With HSE03, we obtain for RbK2NaBr4 [P2/m] a calculated band gap of 5.10 eV. With SCAN, we obtain for SrMgSe2 [R-3m] (+1.5% biaxial strain in the (0001) plane, other dimensions held) a calculated band gap of 2.82 eV. With HSE06, we obtain for Cu2HgSnSe2Te2 [#42] (under uniaxial strain of +1% in the [010] direction) (remark: doubtful) a calculated band gap of 0.25 eV. Calculations on TiNbC2 [#160] with PBEsol+SOC yield a calculated band gap of 0.00 eV.